First-principles data

We ran r²SCAN shifted to the HSE06 gap on K<sub>2</sub>UTiO<sub>6</sub> (Fm-3m, #225) and found that its refractive index at long wavelengths is 2.18, its electronic permittivity is 4.76, its refractive index at 589 nm is 2.27, its Abbe number is 17, its onset of direct absorption at 1 per μm is 4.04 eV and its computed onset above band gap is 0.50 eV.
When C<sub>6</sub>H<sub>8</sub>BrN (Pnma, #62) is calculated with r²SCAN+rVV10 shifted to the HSE06 gap, the refractive index at long wavelengths is 1.78, the electronic permittivity is 3.15, the refractive index at 589 nm is 1.83, the birefringence at long wavelengths is 0.257, the birefringence at 589 nm is 0.284 and the Abbe number is 20.
When KHg<sub>2</sub>MnBr<sub>8</sub> (P-1, #2) is calculated with r²SCAN+U+rVV10 shifted to the HSE06 gap, the refractive index at long wavelengths is 2.19, the electronic permittivity is 4.81, the refractive index at 589 nm is 2.13, the birefringence at long wavelengths is 0.316, the birefringence at 589 nm is 0.627 and the onset of direct absorption at 1 per μm is 1.41 eV.
When BaCeCuSeS<sub>2</sub> (Cmcm, #63) is calculated with r²SCAN+rVV10 shifted to the HSE06 gap, the refractive index at long wavelengths is 2.28, the electronic permittivity is 5.19, the refractive index at 589 nm is 2.37, the birefringence at long wavelengths is 0.087, the birefringence at 589 nm is 0.105 and the onset of direct absorption at 1 per μm is 2.99 eV.
We ran r²SCAN shifted to the HSE06 gap on LiPrW<sub>2</sub>O<sub>8</sub> (P-1, #2) and found that its refractive index at long wavelengths is 2.04, its electronic permittivity is 4.16, its refractive index at 589 nm is 2.09, its birefringence at long wavelengths is 0.073, its birefringence at 589 nm is 0.081 and its Abbe number is 31.
When Na2CrHf2S6 (C2/m) is calculated with r²SCAN shifted to the HSE06 gap, the refractive index at long wavelengths is 2.55, the electronic permittivity is 6.50, the refractive index at 589 nm is 2.42, the birefringence at long wavelengths is 0.567, the birefringence at 589 nm is 0.255 and the onset of direct absorption at 1 per μm is 1.51 eV.
When C13H9N2O3ReS (P-1) is calculated with r²SCAN+rVV10 shifted to the HSE06 gap, the refractive index at long wavelengths is 1.99, the electronic permittivity is 3.95, the refractive index at 589 nm is 2.10, the birefringence at long wavelengths is 0.296, the birefringence at 589 nm is 0.352 and the onset of direct absorption at 1 per μm is 2.52 eV.
When NiB<sub>12</sub>H<sub>12</sub> (C2/c, #15) is calculated with r²SCAN+rVV10 shifted to the HSE06 gap, the refractive index at long wavelengths is 1.82, the electronic permittivity is 3.30, the refractive index at 589 nm is 1.85, the birefringence at long wavelengths is 0.163, the birefringence at 589 nm is 0.188 and the Abbe number is 31.
When FrMnVF<sub>6</sub> (Imma, #74) is calculated with r²SCAN+U shifted to the HSE06 gap, the refractive index at long wavelengths is 1.53, the electronic permittivity is 2.34, the refractive index at 589 nm is 1.54, the birefringence at long wavelengths is 0.031, the birefringence at 589 nm is 0.035 and the Abbe number is 51.
When Ba2Cu4USe6 (P21/c) is calculated with r²SCAN shifted to the HSE06 gap, the refractive index at long wavelengths is 2.65, the electronic permittivity is 7.03, the refractive index at 589 nm is 3.05, the birefringence at long wavelengths is 0.213, the birefringence at 589 nm is 0.501 and the onset of direct absorption at 1 per μm is 2.13 eV.
We ran r²SCAN+rVV10 shifted to the HSE06 gap on C<sub>16</sub>H<sub>15</sub>Cl<sub>2</sub>NO<sub>2</sub>S (P-1, #2) and found that its refractive index at long wavelengths is 1.77, its electronic permittivity is 3.13, its refractive index at 589 nm is 1.81, its birefringence at long wavelengths is 0.223, its birefringence at 589 nm is 0.256 and its Abbe number is 25.
When C<sub>14</sub>H<sub>19</sub>NO<sub>4</sub>S (P2<sub>1</sub>, #4) is calculated with r²SCAN+rVV10 shifted to the HSE06 gap, the refractive index at long wavelengths is 1.70, the electronic permittivity is 2.88, the refractive index at 589 nm is 1.72, the birefringence at long wavelengths is 0.102, the birefringence at 589 nm is 0.108 and the Abbe number is 36.
We ran r²SCAN+rVV10 shifted to the HSE06 gap on C<sub>14</sub>H<sub>11</sub>CsO<sub>4</sub> (C2/c, #15) and found that its refractive index at long wavelengths is 1.73, its electronic permittivity is 2.98, its refractive index at 589 nm is 1.77, its birefringence at long wavelengths is 0.207, its birefringence at 589 nm is 0.237 and its Abbe number is 24.
We ran r²SCAN+rVV10 shifted to the HSE06 gap on K<sub>2</sub>CaMgBr<sub>6</sub> (P2<sub>1</sub>/c, #14) and found that its refractive index at long wavelengths is 1.76, its electronic permittivity is 3.10, its refractive index at 589 nm is 1.79, its birefringence at long wavelengths is 0.003, its birefringence at 589 nm is 0.003 and its Abbe number is 35.
When RaLaCuS<sub>3</sub> (Cmcm, #63) is calculated with r²SCAN+rVV10 shifted to the HSE06 gap, the refractive index at long wavelengths is 2.38, the electronic permittivity is 5.67, the refractive index at 589 nm is 2.52, the birefringence at long wavelengths is 0.091, the birefringence at 589 nm is 0.106 and the onset of direct absorption at 1 per μm is 2.88 eV.
We ran r²SCAN shifted to the HSE06 gap on Ra<sub>2</sub>CuScO<sub>4</sub> (P4/mmm, #123) and found that its refractive index at long wavelengths is 2.06, its electronic permittivity is 4.23, its refractive index at 589 nm is 2.12, its birefringence at long wavelengths is 0.036, its birefringence at 589 nm is 0.044 and its Abbe number is 22.
We ran r²SCAN shifted to the HSE06 gap on RbNa2B6O10Br (Pnma) and found that its refractive index at long wavelengths is 1.57, its electronic permittivity is 2.48, its refractive index at 589 nm is 1.59, its birefringence at long wavelengths is 0.012, its birefringence at 589 nm is 0.012 and its Abbe number is 62.
When Ga<sub>2</sub>SiF<sub>6</sub> (Pnnm, #58) is calculated with r²SCAN shifted to the HSE06 gap, the refractive index at long wavelengths is 1.60, the electronic permittivity is 2.55, the refractive index at 589 nm is 1.63, the birefringence at long wavelengths is 0.067, the birefringence at 589 nm is 0.083 and the Abbe number is 24.
When NbV<sub>5</sub>(PO<sub>4</sub>)<sub>6</sub> (P1, #1) is calculated with r²SCAN+U shifted to the HSE06 gap, the refractive index at long wavelengths is 1.85, the electronic permittivity is 3.42, the refractive index at 589 nm is 2.02, the birefringence at long wavelengths is 0.119, the birefringence at 589 nm is 0.296 and the onset of direct absorption at 1 per μm is 2.07 eV.
When Fr<sub>3</sub>RhF<sub>6</sub> (Fm-3m, #225) is calculated with r²SCAN shifted to the HSE06 gap, the refractive index at long wavelengths is 1.60, the electronic permittivity is 2.57, the refractive index at 589 nm is 1.62, the Abbe number is 64, the onset of direct absorption at 1 per μm is 7.16 eV and the computed onset above band gap is 2.48 eV.
We ran r²SCAN+U+rVV10 shifted to the HSE06 gap on Cs3TlMn2Br8 (P-3m1) and found that its refractive index at long wavelengths is 1.78, its electronic permittivity is 3.16, its refractive index at 589 nm is 1.82, its birefringence at long wavelengths is 0.063, its birefringence at 589 nm is 0.069 and its Abbe number is 24.
When K<sub>4</sub>SnO<sub>3</sub> (Pbca, #61) is calculated with r²SCAN shifted to the HSE06 gap, the refractive index at long wavelengths is 1.85, the electronic permittivity is 3.40, the refractive index at 589 nm is 1.94, the birefringence at long wavelengths is 0.045, the birefringence at 589 nm is 0.073 and the Abbe number is 9.9.
When K<sub>2</sub>NpPuN<sub>4</sub> (P2/m, #10) is calculated with r²SCAN shifted to the HSE06 gap, the refractive index at long wavelengths is 2.83, the electronic permittivity is 8.01, the refractive index at 589 nm is 3.10, the birefringence at long wavelengths is 1.062, the birefringence at 589 nm is 1.149 and the onset of direct absorption at 1 per μm is 1.40 eV.
We ran r²SCAN shifted to the HSE06 gap on Ba<sub>4</sub>Pd<sub>3</sub>O<sub>9</sub> (P1, #1) and found that its refractive index at long wavelengths is 2.28, its electronic permittivity is 5.21, its refractive index at 589 nm is 2.40, its birefringence at long wavelengths is 0.206, its birefringence at 589 nm is 0.250 and its Abbe number is 14.